Simulation summary

At the hybrid DFT (HSE06) level, the (11-20) face of SrLa2P in No. 160 (8.1 Å thick film) (remark: doubtful: it includes the strain energy of another functional's geometry) shows a surface formation energy of 0.71 J/m².
At the DFT (PBEsol) level, the (111) face of palladium (17.9 Å thick film) shows a surface formation energy of 1.68 J/m². Measurements on Pd (fcc, Fm-3m) find a mean surface energy of 2.1 J/m².
According to r2SCAN+rVV10, the (010) face of PtNiCu3 in No. 44 (5.3 Å thick film) has a surface formation energy of 2.25 J/m².
According to PET-OMAD-S (machine-learned potential), the (11-20) face of ordered NaNbSe1.5S0.5 in No. 156 (7.0 Å thick film) has a surface formation energy of 1.09 J/m².
At the DFT (LDA) level, the (001) face of ordered Sn0.5Ge0.5O2 in No. 47 (9.8 Å thick film) (remark: doubtful: it includes the strain energy of another functional's geometry) shows a surface formation energy of 1.27 J/m².
At the hybrid DFT (HSE06) level, the (001) face of FeSeS in No. 198 (13.8 Å thick film) shows a surface formation energy of 0.92 J/m².
At the DFT (LDA) level, the (10-10) face of alpha2-trititanium aluminide (4.9 Å thick film) (remark: doubtful: it includes the strain energy of another functional's geometry) shows a surface formation energy of 2.29 J/m².
According to DFT (r2SCAN), the (001) face of YFe4Sn6 in No. 121 (9.4 Å thick film) has a surface formation energy of 0.70 J/m².
According to hybrid DFT (HSE06), the (110) face of Pt3Cu2 in No. 83 (17.2 Å thick film) (remark: doubtful: it includes the strain energy of another functional's geometry) has a surface formation energy of 1.92 J/m².
At the hybrid DFT (HSE06) level, the (001) face of CaInF6 in No. 225 (17.2 Å thick film) (remark: doubtful: it includes the strain energy of another functional's geometry) shows a surface formation energy of 0.26 J/m².
According to DFT (PBEsol), the (11-20) face of RuNi2Cu in No. 160 (3.8 Å thick film) has a surface formation energy of 2.60 J/m².
According to DFT (r2SCAN), the (110) face of Sc5MnCu4 in No. 123 (9.0 Å thick film) (remark: doubtful) has a surface formation energy of 1.30 J/m².
According to DFT (LDA), the (10-10) face of ordered Zr0.5Ti0.5N in No. 164 (9.0 Å thick film) (remark: doubtful: it includes the strain energy of another functional's geometry) has a surface formation energy of 3.00 J/m².
According to hybrid DFT (HSE06), the (100) face of CaBe2N2 in No. 140 (8.3 Å thick film) has a surface formation energy of 2.51 J/m².
At the DFT (PBEsol) level, the (001) surface of Rh2AsSb in P21/c (11.5 Å film) shows a surface formation energy of 1.60 J/m².
According to N12, the (10-10) face of V3Mo2Cr4 in No. 164 (3.6 Å thick film) (remark: doubtful: it includes the strain energy of another functional's geometry) has a surface formation energy of 3.32 J/m².